Within MACE-MPA-0 (machine-learned potential), Y$_2$ScGa$_6$ intermetallic [P6/mmm] is found to have a cell volume per atom of 20.2 A^3/atom.

Pb$_5$Se$_4$Te [I4/mmm] was studied in PET-OMat-S (machine-learned potential), where its cell volume per atom equals 31.2 A^3/atom.

Within PBEsol, MnIr$_3$ intermetallic [P6$_3$/mmc] (remark: not the ground state) is found to have a cell volume per atom of 13.3 A^3/atom.

Within r2SCAN, LaAg$_2$CdIn intermetallic [P4/mmm] is found to have a cell volume per atom of 24.6 A^3/atom.

Ba$_4$SrCaN$_2$Bi$_2$ [Cmmm] was studied in PBEsol, where its cell volume per atom equals 30.4 A^3/atom.

Within PET-OMat-S (machine-learned potential), SrCa$_3$Pd$_4$Ag$_4$ intermetallic [Pmm2] is found to have a cell volume per atom of 21.2 A^3/atom.

Sc$_5$PBi$_3$As [Imm2] was studied in PBEsol, where its cell volume per atom equals 23.2 A^3/atom.

Within PBEsol, Zn$_4$Ge$_4$Te$_3$Se [P3m1] is found to have a cell volume per atom of 21.2 A^3/atom.

CaNiSi3 [I4mm] was studied in PBEsol, where its cell volume per atom equals 15.7 A^3/atom.

YLa$_5$C$_3$Se$_3$ [Cm] was studied in PET-OMat-S (machine-learned potential), where its cell volume per atom equals 24.1 A^3/atom.

K$_2$PdH$_6$ (potassium palladium hydride) [Fm-3m] was studied in r2SCAN, where its cell volume per atom equals 14.9 A^3/atom.

Within HSE06, TiAg$_2$Ga intermetallic [P4/mmm] is found to have a cell volume per atom of 17.2 A^3/atom.

Within PET-MAD-S 1.6 (machine-learned potential), CsKCd2Sb2 [C2/m] is found to have a cell volume per atom of 37.6 A^3/atom.

Within PBEsol, AgAlSSe [Cc] is found to have a cell volume per atom of 22.3 A^3/atom.

Zr$_4$GaSnC$_2$ (zirconium gallium tin carbide) [P-6m2] was studied in PBEsol, where its cell volume per atom equals 17.1 A^3/atom.

Within optPBE-vdW, Sc3RuCoAl2Ga2 [Pm] is found to have a cell volume per atom of 16.9 A^3/atom.